Task: estimate the vdW-DF2 result for TaNbN2 (Imm2) (-2% biaxial strain in the (001) plane).
Answer: E_strained − E_unstrained 21.51 meV atom⁻¹ and mean in-plane stress σ_∥ (positive = tensile) -15.45 GPa